DD-PBE0 on HSE06 geometries gives Os on Al's site in alpha-Al2O3 (R-3c) (charge +1, spin 1, about C1 symmetry, nucleus: O with 3 Al at 1.87 to 2.04 Å and 1 Os at 1.94 Å, 1.94 Å from the atom with the most spin) (remark: not fully relaxed) an isotropic hyperfine parameter a for ¹⁷O of -4.20 MHz, a uniaxial hyperfine constant b of the oxygen-17 nucleus (A∥ = a + 2b) of 5.70 MHz and an integrated spin magnetization in the atom's Voronoi volume of 0.134 electrons.

DD-PBE0 on HSE06 geometries predicts that a substitutional indium impurity at the hafnium site in ferroelectric orthorhombic hafnium oxide (charge +1, spin 1, about C1 symmetry, nucleus: O with 3 Hf at 2.11 to 2.25 Å and 1 O at 2.34 Å, 4.43 Å from the atom with the most spin) (remark: a lower, rearranged state exists; the electron may be partly the host's own) has an isotropic hyperfine parameter a for ¹⁷O of -23.0 MHz, a uniaxial hyperfine constant b of the oxygen-17 nucleus (A∥ = a + 2b) of -33.0 MHz, a ¹⁷O quadrupolar coupling constant CQ of -5.79 MHz and an integrated spin magnetization in the atom's Voronoi volume of 0.413 electrons.

hybrid DFT (HSE06) gives an aluminum–vacancy defect pair (Al(Zr)–V(O)) in ordered Hf₀.₅Zr₀.₅O₂ (#7) (polar orthorhombic phase, Hf and Zr in alternate (001) planes, charge 0, spin 1/2, on the O site with 2 Hf and 2 Zr at a mean 2.19 Å, about C1 symmetry, nucleus: O with 2 Hf at 2.11 to 2.19 Å and 2 Zr at 2.19 to 2.36 Å, 4.11 Å from the atom with the most spin) an isotropic hyperfine parameter a for ¹⁷O of -7.74 MHz, a uniaxial hyperfine constant b of the oxygen-17 nucleus (A∥ = a + 2b) of -2.84 MHz, an integrated spin magnetization in the atom's Voronoi volume of 0.050 electrons, an integrated s spin density inside the atomic PAW sphere of 0.001 electrons and a p-projected spin magnetization within the atom's PAW sphere of 0.009 electrons.

r2SCAN on HSE06 geometries predicts that a fluorine–lanthanum defect pair (F(O)–La(Zr)) in tetragonal zirconium silicate (#141) (charge +1, spin 1/2, about C1 symmetry, nucleus: O with 1 Si at 1.60 Å, 1 Zr at 2.14 Å and 1 La at 2.45 Å, 2.43 Å from the atom with the most spin) (remark: the defect's images may have set the spin's place; in a test radical the isotropic part was over 25% off the all-electron value) has an isotropic hyperfine parameter a for ¹⁷O of -9.75 MHz and a uniaxial hyperfine constant b of the oxygen-17 nucleus (A∥ = a + 2b) of -16.9 MHz.

hybrid DFT (HSE06) gives a gallium–lithium defect pair (Ga(Mg)–Li(Mg)) in rock salt magnesium oxide (charge +1, spin 1/2, about Cs symmetry, nucleus: O with 5 Mg at 2.06 to 2.10 Å and 1 Li at 2.10 Å, 2.98 Å from the atom with the most spin, mean of 2 alike) (remark: HSE06, which gave the structure, may spread the hole too far) an isotropic hyperfine parameter a for ¹⁷O of -4.55 MHz, a uniaxial hyperfine constant b of the oxygen-17 nucleus (A∥ = a + 2b) of -9.14 MHz, a ¹⁷O quadrupolar coupling constant CQ of -1.05 MHz, a quadrupole asymmetry parameter of 0.25, an integrated spin magnetization in the atom's Voronoi volume of 0.054 electrons and an integrated s spin density inside the atomic PAW sphere of 0.001 electrons.

hybrid DFT (HSE06) predicts that a hafnium–lithium defect pair (Hf(Si)–Liᵢ) in α-quartz silica (#154) (charge 0, spin 1/2, about C2 symmetry, nucleus: O with 2 Si at 1.62 to 1.63 Å, 3.49 Å from the atom with the most spin, mean of 2 alike) (remark: this charge is never the stable one) has an isotropic hyperfine parameter a for ¹⁷O of -6.00 MHz, a uniaxial hyperfine constant b of the oxygen-17 nucleus (A∥ = a + 2b) of -0.74 MHz, a ¹⁷O quadrupolar coupling constant CQ of -5.49 MHz, a quadrupole asymmetry parameter of 0.12, an integrated spin magnetization in the atom's Voronoi volume of 0.011 electrons and an integrated s spin density inside the atomic PAW sphere of 0.001 electrons.

hybrid DFT (HSE06) predicts that a substitutional calcium impurity at the zirconium site in monoclinic zirconia (#14) (charge -1, spin 1/2, about C1 symmetry, nucleus: O with 3 Zr at 2.04 to 2.18 Å, 2.75 Å from the atom with the most spin) (remark: this charge is never the stable one) has an isotropic hyperfine parameter a for ¹⁷O of -9.22 MHz, a uniaxial hyperfine constant b of the oxygen-17 nucleus (A∥ = a + 2b) of -9.08 MHz, a ¹⁷O quadrupolar coupling constant CQ of -1.19 MHz, a quadrupole asymmetry parameter of 0.47, an integrated spin magnetization in the atom's Voronoi volume of 0.051 electrons and an integrated s spin density inside the atomic PAW sphere of 0.002 electrons.

r2SCAN on HSE06 geometries gives Os on Ti's site in rutile TiO2 (P42/mnm) (charge +3, spin 1/2, about D2h symmetry, nucleus: O with 3 Ti at 1.85 to 2.00 Å, 4.61 Å from the atom with the most spin, mean of 4 alike) (remark: in a test radical the isotropic part was over 25% off the all-electron value) an isotropic hyperfine parameter a for ¹⁷O of -1.20 MHz and a uniaxial hyperfine constant b of the oxygen-17 nucleus (A∥ = a + 2b) of -0.57 MHz.